{"compound": "Ga2AlAsTe3", "space_group": "Cm", "system": "electrons", "method": "r2SCAN + spin-orbit coupling", "remark": "The undoped crystal's own electrons and holes change the coefficient by 10 μV/K or more up to 10¹⁸ per cm³ at 600 K and up to 10¹⁹ at 900 K, and the second set's often at heavier doping and lower temperature too. Those values hang on the gap, and on giving electrons and holes the same relaxation time. r2SCAN usually makes a gap too narrow. HSE06 gives these bands a gap of 0.75 eV", "Seebeck coefficient at 900 K (doping 1e+18 per cm³) [μV/K]": -153, "Seebeck coefficient at 900 K (doping 1e+19 per cm³) [μV/K]": -277, "Seebeck coefficient at 900 K (doping 1e+20 per cm³) [μV/K]": -234, "Seebeck coefficient at 900 K (doping 1e+21 per cm³) [μV/K]": -95}
{"compound": "C14H16N14Zn", "space_group": "C2/m", "system": "electrons", "method": "HSE06 + spin-orbit coupling", "Seebeck coefficient at 900 K (doping 1e+18 per cm³) [μV/K]": -701, "Seebeck coefficient at 900 K (doping 1e+19 per cm³) [μV/K]": -503, "Seebeck coefficient at 900 K (doping 1e+20 per cm³) [μV/K]": -305, "Seebeck coefficient at 900 K (doping 1e+21 per cm³) [μV/K]": -113}
{"compound": "WO3", "space_group": "Pbcn", "system": "electrons", "method": "r2SCAN + spin-orbit coupling", "Seebeck coefficient at 900 K (doping 1e+18 per cm³) [μV/K]": -646, "Seebeck coefficient at 900 K (doping 1e+19 per cm³) [μV/K]": -448, "Seebeck coefficient at 900 K (doping 1e+20 per cm³) [μV/K]": -253, "Seebeck coefficient at 900 K (doping 1e+21 per cm³) [μV/K]": -86}
{"compound": "ordered Mg₀.₅Cd₀.₅GeAs₂", "space_group": "I-4", "system": "holes", "method": "r2SCAN + spin-orbit coupling", "remark": "The undoped crystal's own electrons and holes change the coefficient by 10 μV/K or more up to 10¹⁸ per cm³ at 900 K, and the second set's often at heavier doping and lower temperature too. Those values hang on the gap, and on giving electrons and holes the same relaxation time. r2SCAN usually makes a gap too narrow. HSE06 gives these bands a gap of 1.10 eV", "Seebeck coefficient at 900 K (doping 1e+18 per cm³) [μV/K]": 514, "Seebeck coefficient at 900 K (doping 1e+19 per cm³) [μV/K]": 449, "Seebeck coefficient at 900 K (doping 1e+20 per cm³) [μV/K]": 266, "Seebeck coefficient at 900 K (doping 1e+21 per cm³) [μV/K]": 120}
{"compound": "Ca₃SiN₃F", "space_group": "C2/c", "system": "holes", "method": "HSE06 + spin-orbit coupling", "Seebeck coefficient at 900 K (doping 1e+18 per cm³) [μV/K]": 819, "Seebeck coefficient at 900 K (doping 1e+19 per cm³) [μV/K]": 621, "Seebeck coefficient at 900 K (doping 1e+20 per cm³) [μV/K]": 423, "Seebeck coefficient at 900 K (doping 1e+21 per cm³) [μV/K]": 227}
{"compound": "NaTi2(PO4)3", "space_group": "R-3c", "system": "holes", "method": "r2SCAN + spin-orbit coupling", "Seebeck coefficient at 900 K (doping 1e+18 per cm³) [μV/K]": 719, "Seebeck coefficient at 900 K (doping 1e+19 per cm³) [μV/K]": 521, "Seebeck coefficient at 900 K (doping 1e+20 per cm³) [μV/K]": 323, "Seebeck coefficient at 900 K (doping 1e+21 per cm³) [μV/K]": 132}
{"compound": "BiSiTe₃", "space_group": "R-3", "system": "free carriers (electrons)", "method": "r2SCAN + spin-orbit coupling", "remark": "The undoped crystal's own electrons and holes change the coefficient by 10 μV/K or more up to 10¹⁸ per cm³ at 600 K and up to 10¹⁹ at 900 K, and the second set's often at heavier doping and lower temperature too. Those values hang on the gap, and on giving electrons and holes the same relaxation time. r2SCAN usually makes a gap too narrow. HSE06 gives these bands a gap of 0.39 eV", "Seebeck coefficient at 900 K (doping 1e+18 per cm³) [μV/K]": -86, "Seebeck coefficient at 900 K (doping 1e+19 per cm³) [μV/K]": -224, "Seebeck coefficient at 900 K (doping 1e+20 per cm³) [μV/K]": -176, "Seebeck coefficient at 900 K (doping 1e+21 per cm³) [μV/K]": -62}
{"compound": "ZrSnF₆", "space_group": "Fm-3m", "system": "free carriers (electrons)", "method": "r2SCAN + spin-orbit coupling", "Seebeck coefficient at 900 K (doping 1e+18 per cm³) [μV/K]": -778, "Seebeck coefficient at 900 K (doping 1e+19 per cm³) [μV/K]": -579, "Seebeck coefficient at 900 K (doping 1e+20 per cm³) [μV/K]": -381, "Seebeck coefficient at 900 K (doping 1e+21 per cm³) [μV/K]": -185}
{"compound": "BeSe", "space_group": "P42/mnm", "system": "electrons", "method": "r2SCAN + spin-orbit coupling", "Seebeck coefficient at 900 K (doping 1e+18 per cm³) [μV/K]": -598, "Seebeck coefficient at 900 K (doping 1e+19 per cm³) [μV/K]": -400, "Seebeck coefficient at 900 K (doping 1e+20 per cm³) [μV/K]": -212, "Seebeck coefficient at 900 K (doping 1e+21 per cm³) [μV/K]": -93}
{"compound": "AgRhSe2", "space_group": "R-3m", "system": "holes", "method": "HSE06 + spin-orbit coupling", "Seebeck coefficient at 900 K (doping 1e+18 per cm³) [μV/K]": -279, "Seebeck coefficient at 900 K (doping 1e+19 per cm³) [μV/K]": 342, "Seebeck coefficient at 900 K (doping 1e+20 per cm³) [μV/K]": 281, "Seebeck coefficient at 900 K (doping 1e+21 per cm³) [μV/K]": 126}
{"compound": "2H-WS2", "space_group": "P63/mmc", "system": "holes", "method": "HSE06 + spin-orbit coupling", "Seebeck coefficient at 900 K (doping 1e+18 per cm³) [μV/K]": 580, "Seebeck coefficient at 900 K (doping 1e+19 per cm³) [μV/K]": 384, "Seebeck coefficient at 900 K (doping 1e+20 per cm³) [μV/K]": 200, "Seebeck coefficient at 900 K (doping 1e+21 per cm³) [μV/K]": 83}
{"compound": "C₆H₁₂O₁₄P₂Zn", "space_group": "P-1", "system": "free carriers (electrons)", "method": "r2SCAN + spin-orbit coupling", "Seebeck coefficient at 900 K (doping 1e+18 per cm³) [μV/K]": -747, "Seebeck coefficient at 900 K (doping 1e+19 per cm³) [μV/K]": -548, "Seebeck coefficient at 900 K (doping 1e+20 per cm³) [μV/K]": -349, "Seebeck coefficient at 900 K (doping 1e+21 per cm³) [μV/K]": -142}
{"compound": "LaAg2BiO2Se2", "space_group": "P4mm", "system": "electrons", "method": "HSE06 + spin-orbit coupling", "Seebeck coefficient at 900 K (doping 1e+18 per cm³) [μV/K]": -431, "Seebeck coefficient at 900 K (doping 1e+19 per cm³) [μV/K]": -272, "Seebeck coefficient at 900 K (doping 1e+20 per cm³) [μV/K]": -109}
{"compound": "KMo₃S₃", "space_group": "P6₃/m", "system": "holes", "method": "HSE06 + spin-orbit coupling", "Seebeck coefficient at 900 K (doping 1e+18 per cm³) [μV/K]": -2, "Seebeck coefficient at 900 K (doping 1e+19 per cm³) [μV/K]": -2, "Seebeck coefficient at 900 K (doping 1e+20 per cm³) [μV/K]": -3}
{"compound": "double perovskite Sr₂CaUO₆", "system": "holes", "method": "HSE06 + spin-orbit coupling", "Seebeck coefficient at 900 K (doping 1e+18 per cm³) [μV/K]": 810, "Seebeck coefficient at 900 K (doping 1e+19 per cm³) [μV/K]": 612, "Seebeck coefficient at 900 K (doping 1e+20 per cm³) [μV/K]": 413, "Seebeck coefficient at 900 K (doping 1e+21 per cm³) [μV/K]": 216}
{"compound": "LiNbO3-type ZnGeO3", "space_group": "R3c", "system": "holes", "method": "HSE06 + spin-orbit coupling", "Seebeck coefficient at 900 K (doping 1e+18 per cm³) [μV/K]": 842, "Seebeck coefficient at 900 K (doping 1e+19 per cm³) [μV/K]": 643, "Seebeck coefficient at 900 K (doping 1e+20 per cm³) [μV/K]": 445, "Seebeck coefficient at 900 K (doping 1e+21 per cm³) [μV/K]": 248}
{"compound": "half-Heusler ScPdSb", "system": "free carriers (electrons)", "method": "HSE06 + spin-orbit coupling", "Seebeck coefficient at 900 K (doping 1e+18 per cm³) [μV/K]": 37, "Seebeck coefficient at 900 K (doping 1e+19 per cm³) [μV/K]": -84, "Seebeck coefficient at 900 K (doping 1e+20 per cm³) [μV/K]": -308, "Seebeck coefficient at 900 K (doping 1e+21 per cm³) [μV/K]": -144}
{"compound": "ordered Hg₀.₅Cd₀.₅Se", "space_group": "Pmn2₁", "system": "holes", "method": "HSE06 + spin-orbit coupling", "Seebeck coefficient at 900 K (doping 1e+18 per cm³) [μV/K]": -34, "Seebeck coefficient at 900 K (doping 1e+19 per cm³) [μV/K]": 426, "Seebeck coefficient at 900 K (doping 1e+20 per cm³) [μV/K]": 260, "Seebeck coefficient at 900 K (doping 1e+21 per cm³) [μV/K]": 112}
{"compound": "C₁₀H₁₂CdN₄O₄", "space_group": "P-1", "system": "holes", "method": "r2SCAN + spin-orbit coupling", "remark": "The holes are so heavy that they may hop rather than move in bands, which the calculation assumes", "Seebeck coefficient at 900 K (doping 1e+18 per cm³) [μV/K]": 902, "Seebeck coefficient at 900 K (doping 1e+19 per cm³) [μV/K]": 704, "Seebeck coefficient at 900 K (doping 1e+20 per cm³) [μV/K]": 506, "Seebeck coefficient at 900 K (doping 1e+21 per cm³) [μV/K]": 310}
{"compound": "rhombohedral LaGaO₃", "system": "free carriers (electrons)", "method": "HSE06 + spin-orbit coupling", "Seebeck coefficient at 900 K (doping 1e+18 per cm³) [μV/K]": -543, "Seebeck coefficient at 900 K (doping 1e+19 per cm³) [μV/K]": -347, "Seebeck coefficient at 900 K (doping 1e+20 per cm³) [μV/K]": -167}
{"compound": "BaAuSe3", "space_group": "P21/m", "system": "holes", "method": "HSE06 + spin-orbit coupling", "Seebeck coefficient at 900 K (doping 1e+18 per cm³) [μV/K]": -1, "Seebeck coefficient at 900 K (doping 1e+19 per cm³) [μV/K]": -1, "Seebeck coefficient at 900 K (doping 1e+20 per cm³) [μV/K]": -2, "Seebeck coefficient at 900 K (doping 1e+21 per cm³) [μV/K]": -9}
{"compound": "NiP₂Se₆", "space_group": "C2", "system": "free carriers (electrons)", "method": "r2SCAN + spin-orbit coupling", "remark": "The undoped crystal's own electrons and holes change the coefficient by 10 μV/K or more up to 10¹⁹ per cm³ at 300 K, up to 10²⁰ at 600 K and up to 10²¹ at 900 K, and the second set's often at heavier doping and lower temperature too. Those values hang on the gap, and on giving electrons and holes the same relaxation time. r2SCAN usually makes a gap too narrow. HSE06 gives these bands a gap of 0.56 eV", "Seebeck coefficient at 900 K (doping 1e+18 per cm³) [μV/K]": -32, "Seebeck coefficient at 900 K (doping 1e+19 per cm³) [μV/K]": -39, "Seebeck coefficient at 900 K (doping 1e+20 per cm³) [μV/K]": -108, "Seebeck coefficient at 900 K (doping 1e+21 per cm³) [μV/K]": -154}
{"compound": "ordered BeTe₀.₅Se₀.₅", "space_group": "P-4m2", "system": "free carriers (electrons)", "method": "HSE06 + spin-orbit coupling", "Seebeck coefficient at 900 K (doping 1e+18 per cm³) [μV/K]": -543, "Seebeck coefficient at 900 K (doping 1e+19 per cm³) [μV/K]": -349, "Seebeck coefficient at 900 K (doping 1e+20 per cm³) [μV/K]": -182}
{"compound": "ordered ZnSnAs₀.₅P₁.₅", "space_group": "C2", "system": "free carriers (electrons)", "method": "HSE06 + spin-orbit coupling", "Seebeck coefficient at 900 K (doping 1e+18 per cm³) [μV/K]": -465, "Seebeck coefficient at 900 K (doping 1e+19 per cm³) [μV/K]": -300, "Seebeck coefficient at 900 K (doping 1e+20 per cm³) [μV/K]": -214}
{"compound": "TiS3", "space_group": "P21/m", "system": "holes", "method": "r2SCAN + spin-orbit coupling", "remark": "The undoped crystal's own electrons and holes change the coefficient by 10 μV/K or more up to 10¹⁹ per cm³ at 600 K and up to 10¹⁹ at 900 K, and the second set's often at heavier doping and lower temperature too. Those values hang on the gap, and on giving electrons and holes the same relaxation time. r2SCAN usually makes a gap too narrow. HSE06 gives these bands a gap of 1.08 eV", "Seebeck coefficient at 900 K (doping 1e+18 per cm³) [μV/K]": 62, "Seebeck coefficient at 900 K (doping 1e+19 per cm³) [μV/K]": 218, "Seebeck coefficient at 900 K (doping 1e+20 per cm³) [μV/K]": 275, "Seebeck coefficient at 900 K (doping 1e+21 per cm³) [μV/K]": 127}
{"compound": "BeCdSn₂As₄", "space_group": "I-4", "system": "holes", "method": "r2SCAN + spin-orbit coupling", "remark": "The undoped crystal's own electrons and holes change the coefficient by 10 μV/K or more up to 10¹⁸ per cm³ at 600 K and up to 10¹⁹ at 900 K, and the second set's often at heavier doping and lower temperature too. Those values, of which some even have their sign reversed, hang on the gap, and on giving electrons and holes the same relaxation time. r2SCAN usually makes a gap too narrow. HSE06 gives these bands a gap of 0.77 eV", "Seebeck coefficient at 900 K (doping 1e+18 per cm³) [μV/K]": -23, "Seebeck coefficient at 900 K (doping 1e+19 per cm³) [μV/K]": 370, "Seebeck coefficient at 900 K (doping 1e+20 per cm³) [μV/K]": 242, "Seebeck coefficient at 900 K (doping 1e+21 per cm³) [μV/K]": 109}
{"compound": "SrZrSi₂O₇", "space_group": "P2₁/c", "system": "holes", "method": "r2SCAN + spin-orbit coupling", "remark": "The holes are so heavy that they may hop rather than move in bands, which the calculation assumes", "Seebeck coefficient at 900 K (doping 1e+18 per cm³) [μV/K]": 794, "Seebeck coefficient at 900 K (doping 1e+19 per cm³) [μV/K]": 596, "Seebeck coefficient at 900 K (doping 1e+20 per cm³) [μV/K]": 398, "Seebeck coefficient at 900 K (doping 1e+21 per cm³) [μV/K]": 202}
{"compound": "BiSb₃Te₆", "space_group": "Cm", "system": "free carriers (electrons)", "method": "r2SCAN + spin-orbit coupling", "remark": "The undoped crystal's own electrons and holes change the coefficient by 10 μV/K or more up to 10¹⁸ per cm³ at 300 K, up to 10¹⁹ at 600 K and up to 10²⁰ at 900 K, and the second set's often at heavier doping and lower temperature too. Those values, of which some even have their sign reversed, hang on the gap, and on giving electrons and holes the same relaxation time. r2SCAN usually makes a gap too narrow. HSE06 gives these bands a gap of 0.12 eV", "Seebeck coefficient at 900 K (doping 1e+18 per cm³) [μV/K]": 30, "Seebeck coefficient at 900 K (doping 1e+19 per cm³) [μV/K]": 7, "Seebeck coefficient at 900 K (doping 1e+20 per cm³) [μV/K]": -108, "Seebeck coefficient at 900 K (doping 1e+21 per cm³) [μV/K]": -79}
{"compound": "Ba(SCN)Cl", "space_group": "P21/m", "system": "electrons", "method": "r2SCAN + spin-orbit coupling", "Seebeck coefficient at 900 K (doping 1e+18 per cm³) [μV/K]": -765, "Seebeck coefficient at 900 K (doping 1e+19 per cm³) [μV/K]": -567, "Seebeck coefficient at 900 K (doping 1e+20 per cm³) [μV/K]": -370, "Seebeck coefficient at 900 K (doping 1e+21 per cm³) [μV/K]": -181}
{"compound": "anorpiment (As₂S₃)", "system": "free carriers (electrons)", "method": "r2SCAN + spin-orbit coupling", "Seebeck coefficient at 900 K (doping 1e+18 per cm³) [μV/K]": -715, "Seebeck coefficient at 900 K (doping 1e+19 per cm³) [μV/K]": -517, "Seebeck coefficient at 900 K (doping 1e+20 per cm³) [μV/K]": -320, "Seebeck coefficient at 900 K (doping 1e+21 per cm³) [μV/K]": -133}
{"compound": "ZnSnP₁₄", "space_group": "Pnma", "system": "holes", "method": "hybrid DFT (HSE06)", "Seebeck coefficient at 900 K (doping 1e+18 per cm³) [μV/K]": 736, "Seebeck coefficient at 900 K (doping 1e+19 per cm³) [μV/K]": 537, "Seebeck coefficient at 900 K (doping 1e+20 per cm³) [μV/K]": 339, "Seebeck coefficient at 900 K (doping 1e+21 per cm³) [μV/K]": 145}
{"compound": "CuAlGeTe4", "space_group": "I-4", "system": "electrons", "method": "HSE06 + spin-orbit coupling", "Seebeck coefficient at 900 K (doping 1e+18 per cm³) [μV/K]": -156, "Seebeck coefficient at 900 K (doping 1e+19 per cm³) [μV/K]": -329, "Seebeck coefficient at 900 K (doping 1e+20 per cm³) [μV/K]": -174, "Seebeck coefficient at 900 K (doping 1e+21 per cm³) [μV/K]": -89}